Simulation summary

An O atom (bonded to 3 In; 3.22 Å from the defect) at an O vacancy holding one H (charge +1; as H on metal; the missing O was bonded to 2 In and 2 Zn; nearest metals In at 1.9 Å, Zn at 2.0 Å, Zn at 2.4 Å, In at 2.6 Å and Ga at 3.5 Å) in amorphous indium gallium zinc oxide with an atomic ratio of In:Ga:Zn = 5:1:3 was studied in DFT-r2SCAN (remark: such values missed their lab check; a learned potential made the glass), where its C_Q (e²qQ/h) of ¹⁷O equals 4.95 MHz and its quadrupolar asymmetry equals 0.36.

Within LAK on r²SCAN geometries, an O atom (bonded to 4 In; 2.77 Å from the defect) at interstitial H (charge -1; as H on metal; nearest metals In at 1.8 Å, Zn at 2.2 Å, Zn at 2.5 Å, In at 2.7 Å and In at 3.0 Å) in In-Zn-O in the amorphous phase (In:Zn at. ratio 2:1) (remark: such values missed their lab check; a learned potential made the glass; usually not the lowest form at this charge; includes a lasting rearrangement of the glass) is found to have a C_Q (e²qQ/h) of ¹⁷O of 2.06 MHz.

An O atom (bonded to 4 In; 3.10 Å from the defect) at an O vacancy holding one H (charge -1; as H on metal; the missing O was bonded to 3 In; nearest metals In at 2.1 Å, In at 2.2 Å, In at 2.3 Å, Zn at 3.1 Å and Zn at 3.2 Å) in In-Zn-O in the amorphous phase (In:Zn at. ratio 1:1) was studied in HSE06 on r²SCAN geometries (remark: such values missed their lab check; a learned potential made the glass; it may ionize in a larger cell; metals trap two of the electrons, and in HSE06 such forms are almost never as stable as charge +1), where its C_Q (e²qQ/h) of ¹⁷O equals -4.36 MHz.

Within DFT-r2SCAN, an O atom (bonded to 2 Ga and 1 Zn; to 3 Ga and 1 Zn without the defect; 2.32 Å from the defect) at an O vacancy holding one H (charge -1; as H on metal; the missing O was bonded to 3 Ga; nearest metals Ga at 1.2 Å, Ga at 1.8 Å, Ga at 2.8 Å, Ga at 2.9 Å and Zn at 3.5 Å) in amorphous Ga-Zn oxide (Ga:Zn = 2:1) (remark: such values missed their lab check; a learned potential made the glass; metals trap two of the electrons) is found to have a C_Q (e²qQ/h) of ¹⁷O of 4.83 MHz and a quadrupolar asymmetry of 0.60.

Within DFT-r2SCAN, an O atom (bonded to 4 In at 2.06 to 2.25 Å) in amorphous indium gallium zinc oxide with an atomic ratio of In:Ga:Zn = 4:1:1 (pristine structure from quench run 6) (remark: such values missed their lab check; a learned potential made the glass) is found to have a C_Q (e²qQ/h) of ¹⁷O of 2.13 MHz and a quadrupolar asymmetry of 0.37.

An O atom (bonded to 1 Ga and 3 Zn; 2.71 Å from the defect) at an O vacancy holding one H (charge -1; as H on metal; the missing O was bonded to 2 In and 2 Zn; nearest metals In at 1.7 Å, In at 2.1 Å, Zn at 2.3 Å, Zn at 2.3 Å and In at 3.2 Å) in amorphous indium gallium zinc oxide with an atomic ratio of In:Ga:Zn = 4:2:3 was studied in HSE06 on r²SCAN geometries (remark: such values missed their lab check; a learned potential made the glass; metals trap two of the electrons, and in HSE06 such forms are almost never as stable as charge +1), where its C_Q (e²qQ/h) of ¹⁷O equals -1.66 MHz.

Within LAK on r²SCAN geometries, an O atom (bonded to 4 In; 3.24 Å from the defect) at an O vacancy with one H 2.3 Å away (charge -1; as H on metal; the missing O was bonded to 3 In; the metals nearest to the vacant site are In at 1.3 Å, In at 2.0 Å, In at 2.5 Å, In at 3.7 Å and In at 3.8 Å) in amorphous In-Ga oxide (In:Ga = 3:1) (remark: such values missed their lab check; a learned potential made the glass; the structure isn't a minimum in HSE06; it may ionize in a larger cell; metals trap two of the electrons, and in HSE06 such forms are almost never as stable as charge +1) is found to have a C_Q (e²qQ/h) of ¹⁷O of 1.65 MHz.

An O atom (bonded to 3 Ga; 2.55 Å from the defect) at an O vacancy with one H 2.8 Å away (charge -1; as H on metal; the missing O was bonded to 3 Ga; the metals nearest to the vacant site are Ga at 1.5 Å, Ga at 1.7 Å, Ga at 2.2 Å, Ga at 3.2 Å and Ga at 3.3 Å) in amorphous In-Ga oxide (In:Ga = 1:5) was studied in HSE06 on r²SCAN geometries (remark: such values missed their lab check; a learned potential made the glass; metals trap two of the electrons, and in HSE06 such forms are almost never as stable as charge +1), where its C_Q (e²qQ/h) of ¹⁷O equals 5.28 MHz.

Within LAK on r²SCAN geometries, an O atom (bonded to 1 Ga and 3 Zn; 2.79 Å from the defect) at an O vacancy holding one H (charge -1; as H on metal; the missing O was bonded to 1 In, 1 Ga and 2 Zn; nearest metals Zn at 1.9 Å, Zn at 2.0 Å, Ga at 2.0 Å, In at 2.2 Å and Zn at 2.8 Å) in amorphous indium gallium zinc oxide with an atomic ratio of In:Ga:Zn = 1:3:6 (remark: such values missed their lab check; a learned potential made the glass; it may ionize in a larger cell; metals trap two of the electrons, and in HSE06 such forms are almost never as stable as charge +1) is found to have a C_Q (e²qQ/h) of ¹⁷O of 3.09 MHz.

Within LAK on r²SCAN geometries, an O atom (bonded to 2 In and 1 Ga; 3.69 Å from the defect) at an O vacancy with one H 2.4 Å away (charge -1; as H on metal; the missing O was bonded to 1 In, 1 Ga and 2 Zn; the metals nearest to the vacant site are In at 1.7 Å, In at 1.9 Å, Ga at 2.5 Å, In at 2.5 Å and In at 3.4 Å) in amorphous In-Ga-Zn oxide (In:Ga:Zn = 3:2:1) (remark: such values missed their lab check; a learned potential made the glass; it may ionize in a larger cell; metals trap two of the electrons, and in HSE06 such forms are almost never as stable as charge +1) is found to have a C_Q (e²qQ/h) of ¹⁷O of 3.19 MHz.

Within HSE06 on r²SCAN geometries, an O atom (bonded to 2 In, 1 Ga and 1 Zn at 1.89 to 2.24 Å) in amorphous In-Ga-Zn oxide (In:Ga:Zn = 2:3:1) (defect-free, quenched sample 4) (remark: such values missed their lab check; a learned potential made the glass) is found to have a C_Q (e²qQ/h) of ¹⁷O of 3.10 MHz.

Within HSE06 on r²SCAN geometries, an O atom (bonded to 2 Ga; to 1 In and 2 Ga without the defect; 1.43 Å from the defect) at an O vacancy (charge +2; the missing O was bonded to 1 In and 2 Ga; nearest metals In at 2.4 Å, Ga at 2.5 Å, Ga at 2.6 Å, Ga at 2.8 Å and Ga at 3.2 Å) in In-Ga-O in the amorphous phase (In:Ga at. ratio 1:2) (remark: such values missed their lab check; a learned potential made the glass; includes a lasting rearrangement of the glass) is found to have a C_Q (e²qQ/h) of ¹⁷O of -6.38 MHz.

An O atom (bonded to 2 Ga and 1 Zn; 1.63 Å from the defect) at an O vacancy holding two H (charge +2; as one H on metal and a hydroxyl; the missing O was bonded to 3 Ga and 1 Zn; nearest metals Ga at 1.8 Å, Ga at 2.0 Å, Ga at 2.4 Å, Zn at 2.7 Å and Ga at 3.5 Å) in amorphous indium gallium zinc oxide with an atomic ratio of In:Ga:Zn = 1:4:1 was studied in HSE06 on r²SCAN geometries (remark: such values missed their lab check; a learned potential made the glass), where its C_Q (e²qQ/h) of ¹⁷O equals 4.48 MHz.

Within HSE06 on r²SCAN geometries, an O atom (bonded to 4 Zn; 2.80 Å from the defect) at an O vacancy (charge +2; the missing O was bonded to 1 Ga and 2 Zn; nearest metals Zn at 1.8 Å, Zn at 1.8 Å, Ga at 2.9 Å, Zn at 3.1 Å and Zn at 3.5 Å) in amorphous Ga-Zn oxide (Ga:Zn = 1:5) (remark: such values missed their lab check; a learned potential made the glass) is found to have a C_Q (e²qQ/h) of ¹⁷O of -2.55 MHz.

Within HSE06 on r²SCAN geometries, an O atom (bonded to 4 In; 3.48 Å from the defect) at interstitial H (charge -1; as a hydroxyl; nearest metals In at 2.4 Å, In at 2.6 Å, In at 2.6 Å, In at 2.9 Å and In at 2.9 Å) in glassy In2O3 (remark: such values missed their lab check; a learned potential made the glass; it may ionize in a larger cell; metals trap two of the electrons, and in HSE06 such forms are almost never as stable as charge +1; includes a lasting rearrangement of the glass) is found to have a C_Q (e²qQ/h) of ¹⁷O of 2.68 MHz.

An O atom (bonded to 1 In, 1 Ga and 2 Zn; 3.28 Å from the defect) at an O vacancy with one H 2.1 Å away (charge -1; as H on metal; the missing O was bonded to 1 Ga and 3 Zn; the metals nearest to the vacant site are Ga at 1.5 Å, Zn at 1.7 Å, Zn at 1.8 Å, Zn at 2.0 Å and Zn at 3.3 Å) in amorphous indium gallium zinc oxide with an atomic ratio of In:Ga:Zn = 1:1:2 was studied in LAK on r²SCAN geometries (remark: such values missed their lab check; a learned potential made the glass; it may ionize in a larger cell; metals trap two of the electrons, and in HSE06 such forms are almost never as stable as charge +1), where its C_Q (e²qQ/h) of ¹⁷O equals 2.51 MHz.

An O atom (bonded to 1 In and 3 Zn at 1.98 to 2.46 Å) in amorphous indium gallium zinc oxide with an atomic ratio of In:Ga:Zn = 2:1:2 (pristine structure from quench run 7) was studied in HSE06 on r²SCAN geometries (remark: such values missed their lab check; a learned potential made the glass), where its C_Q (e²qQ/h) of ¹⁷O equals 4.31 MHz.

An O atom (bonded to 4 Zn; 3.88 Å from the defect) at an O vacancy holding two H (charge 0; as two H on metals; the missing O was bonded to 3 In and 1 Zn; nearest metals In at 1.7 Å, Zn at 2.3 Å, In at 2.4 Å, In at 2.7 Å and In at 3.6 Å) in amorphous In-Zn oxide (In:Zn = 1:3) was studied in LAK on r²SCAN geometries (remark: such values missed their lab check; a learned potential made the glass), where its C_Q (e²qQ/h) of ¹⁷O equals -2.45 MHz.

An O atom (bonded to 2 In and 1 Ga; 2.70 Å from the defect) at an O vacancy holding two H (charge +2; as one H on metal and a hydroxyl; the missing O was bonded to 1 In and 2 Zn; nearest metals Zn at 1.9 Å, Zn at 2.0 Å, In at 2.1 Å, In at 3.3 Å and Ga at 3.4 Å) in amorphous indium gallium zinc oxide with an atomic ratio of In:Ga:Zn = 3:1:2 was studied in DFT-r2SCAN (remark: such values missed their lab check; a learned potential made the glass), where its C_Q (e²qQ/h) of ¹⁷O equals 5.59 MHz and its quadrupolar asymmetry equals 0.54.

An O atom (bonded to 2 In and 2 Zn; 3.39 Å from the defect) at interstitial H (charge -1; as a hydroxyl; nearest metals Zn at 2.4 Å, Zn at 2.4 Å, Zn at 2.4 Å, Ga at 2.6 Å and In at 2.7 Å) in amorphous indium gallium zinc oxide with an atomic ratio of In:Ga:Zn = 5:1:6 was studied in DFT-r2SCAN (remark: such values missed their lab check; a learned potential made the glass; it may ionize in a larger cell; metals trap two of the electrons, and in HSE06 such forms are almost never as stable as charge +1; includes a lasting rearrangement of the glass), where its C_Q (e²qQ/h) of ¹⁷O equals -2.32 MHz and its quadrupolar asymmetry equals 0.14.

An O atom (bonded to 2 In and 1 Ga; 2.38 Å from the defect) at interstitial H (charge -1; as H on metal; nearest metals Ga at 1.7 Å, In at 1.9 Å, Ga at 2.9 Å, Ga at 3.0 Å and In at 3.5 Å) in In-Ga-O in the amorphous phase (In:Ga at. ratio 1:1) was studied in DFT-r2SCAN (remark: such values missed their lab check; a learned potential made the glass; usually not the lowest form at this charge), where its C_Q (e²qQ/h) of ¹⁷O equals 3.01 MHz and its quadrupolar asymmetry equals 0.64.

Within DFT-r2SCAN, an O atom (bonded to 3 In; 3.85 Å from the defect) at interstitial H (charge +1; as a hydroxyl; nearest metals In at 2.6 Å, Ga at 2.6 Å, In at 2.7 Å, In at 3.1 Å and In at 3.2 Å) in amorphous indium gallium zinc oxide with an atomic ratio of In:Ga:Zn = 2:1:3 (remark: such values missed their lab check; a learned potential made the glass; includes a lasting rearrangement of the glass) is found to have a C_Q (e²qQ/h) of ¹⁷O of 5.61 MHz and a quadrupolar asymmetry of 0.29.

An O atom (bonded to 1 Ga and 3 Zn at 1.85 to 2.20 Å) in Ga-Zn-O in the amorphous phase (Ga:Zn at. ratio 1:2) (pristine structure from quench run 6) was studied in DFT-r2SCAN (remark: such values missed their lab check; a learned potential made the glass), where its C_Q (e²qQ/h) of ¹⁷O equals -2.82 MHz and its quadrupolar asymmetry equals 0.69.

An O atom (bonded to 2 In, 1 Ga and 1 Zn at 1.86 to 2.17 Å) in amorphous indium gallium zinc oxide with an atomic ratio of In:Ga:Zn = 3:1:1 (pristine structure from quench run 8) was studied in DFT-r2SCAN (remark: such values missed their lab check; a learned potential made the glass), where its C_Q (e²qQ/h) of ¹⁷O equals 4.20 MHz and its quadrupolar asymmetry equals 0.49.

Within DFT-r2SCAN, an O atom (bonded to 3 In and 1 Zn; 3.73 Å from the defect) at interstitial H (charge +1; as a hydroxyl; nearest metals Zn at 2.6 Å, In at 2.6 Å, Ga at 2.6 Å, In at 2.7 Å and Zn at 2.8 Å) in amorphous InGaZnO4 (remark: such values missed their lab check; a learned potential made the glass; includes a lasting rearrangement of the glass) is found to have a C_Q (e²qQ/h) of ¹⁷O of 1.51 MHz and a quadrupolar asymmetry of 0.36.

An O atom (bonded to 3 In; 3.33 Å from the defect) at interstitial H (charge -1; as H on metal; nearest metals In at 1.8 Å, In at 1.9 Å, Zn at 2.2 Å, Zn at 3.5 Å and In at 3.5 Å) in amorphous In-Zn oxide (In:Zn = 5:1) was studied in LAK on r²SCAN geometries (remark: such values missed their lab check; a learned potential made the glass; usually not the lowest form at this charge), where its C_Q (e²qQ/h) of ¹⁷O equals 5.08 MHz.

Within LAK on r²SCAN geometries, an O atom (bonded to 4 Zn; 3.59 Å from the defect) at interstitial H (charge +1; as a hydroxyl; nearest metals Zn at 2.2 Å, Zn at 2.4 Å, Zn at 2.4 Å, Zn at 2.7 Å and In at 2.7 Å) in In-Zn-O in the amorphous phase (In:Zn at. ratio 1:5) (remark: such values missed their lab check; a learned potential made the glass; includes a lasting rearrangement of the glass) is found to have a C_Q (e²qQ/h) of ¹⁷O of 2.63 MHz.

Within DFT-r2SCAN, an O atom (bonded to 3 Ga; 2.81 Å from the defect) at an O vacancy (charge +2; the missing O was bonded to 3 Ga; nearest metals Ga at 2.4 Å, Ga at 2.7 Å, Ga at 2.8 Å, Ga at 3.0 Å and Ga at 3.0 Å) in amorphous Ga2O3 (remark: such values missed their lab check; a learned potential made the glass) is found to have a C_Q (e²qQ/h) of ¹⁷O of 5.16 MHz and a quadrupolar asymmetry of 0.46.

Within DFT-r2SCAN, an O atom (bonded to 3 Ga; 2.52 Å from the defect) at an O vacancy with two H 2.7 and 4.2 Å away (charge +2; as one H on metal and a hydroxyl; the missing O was bonded to 3 Ga; the metals nearest to the vacant site are Ga at 2.0 Å, Ga at 2.1 Å, Ga at 2.4 Å, Ga at 2.8 Å and Ga at 3.4 Å) in Ga-Zn-O in the amorphous phase (Ga:Zn at. ratio 5:1) (remark: such values missed their lab check; a learned potential made the glass) is found to have a C_Q (e²qQ/h) of ¹⁷O of 3.80 MHz and a quadrupolar asymmetry of 0.44.

An O atom (bonded to 1 Ga and 2 Zn; 3.17 Å from the defect) at an O vacancy (charge +2; the missing O was bonded to 4 Zn; nearest metals Zn at 1.8 Å, Zn at 2.1 Å, Zn at 2.4 Å, Zn at 2.5 Å and Ga at 3.0 Å) in Ga-Zn-O in the amorphous phase (Ga:Zn at. ratio 1:1) was studied in DFT-r2SCAN (remark: such values missed their lab check; a learned potential made the glass), where its C_Q (e²qQ/h) of ¹⁷O equals 4.75 MHz and its quadrupolar asymmetry equals 0.48.

An O atom (bonded to 2 Ga and 1 Zn at 1.82 to 2.04 Å) in amorphous In-Ga-Zn oxide (In:Ga:Zn = 1:3:2) (defect-free, quenched sample 8) was studied in HSE06 on r²SCAN geometries (remark: such values missed their lab check; a learned potential made the glass), where its C_Q (e²qQ/h) of ¹⁷O equals 5.79 MHz.

An O atom (bonded to 2 In and 2 Ga; 2.63 Å from the defect) at an O vacancy holding one H (charge -1; as H on metal; the missing O was bonded to 2 In and 1 Ga; nearest metals Ga at 1.8 Å, In at 2.0 Å, In at 2.4 Å, In at 3.4 Å and In at 3.5 Å) in In-Ga-O in the amorphous phase (In:Ga at. ratio 2:1) was studied in DFT-r2SCAN (remark: such values missed their lab check; a learned potential made the glass; it may ionize in a larger cell; metals trap two of the electrons, and in HSE06 such forms are almost never as stable as charge +1; includes a lasting rearrangement of the glass), where its C_Q (e²qQ/h) of ¹⁷O equals 1.87 MHz and its quadrupolar asymmetry equals 0.85.